Formula	Space group	System	Functional	Result
Pd4Au5Sn3	P4/mmm, #123	no spin	r2SCAN meta-GGA	mean atomic volume 18 Å^3/atom
Cd2InGe2N5	C2221	-	r2SCAN meta-GGA	mean atomic volume 14 Å^3/atom
CsGaO2	Fmm2	-	r2SCAN+U	ρ_calc 4.43 g/cm^3
Na2MnSnSe4	I-4, #82	-	HSE06 hybrid DFT	computed band gap 2.3 eV
RbPbBrCl2	P4/mbm, #127	-	HSE06 hybrid DFT	computed minimum direct band gap 2.65 eV
Mn3F10	P-1	-	r2SCAN+U	formation energy -2.6 eV per atom
SnGe2N4	I-4, #82	-	r2SCAN meta-GGA	formation energy 0.1 eV per atom
Na2MgZnP2	P-4m2	-	HSEsol	formation energy -0.6 eV per atom
Li6Mg4O7	R-3m, #166	-	PBEsol, at 300 K with vibrations	V(300 K) from PBEsol including phonons 8.77 Å^3/atom
double perovskite NaCa2IO6	-	-	r2SCAN meta-GGA	formation energy -2.0 eV per atom
LiThNSe	P4/nmm, #129	-	r2SCANh	net spin moment 0.0 Bohr magnetons per atom
ZrMnIr2	Pmmm	-	r2SCAN meta-GGA	computed band gap 0.0 eV